We ran r2SCAN+rVV10 on the reaction Si-H + H2O → Si-OH + H2 of one molecule with one Si-H bond in hydrogenated amorphous silicon carbon nitride (SiCN:H) with 39 at.% H (model composition Si36N22C28H54) (at one 1.5 Å bond picked as typical, with the attacked Si bonded to 1 H, 1 N and 2 C, and the leaving H to 1 Si, with the molecule beside it, before it reacts) (remark: the glass is a bond-switching model) and found that its attacked-Si Bader charge is 2.77 e, its partial charge (Bader) on the leaving H is -0.67 e, its net atomic charge of the molecule's O from Bader analysis is -1.24 e and its q_Bader(transferred H) is 0.61 e.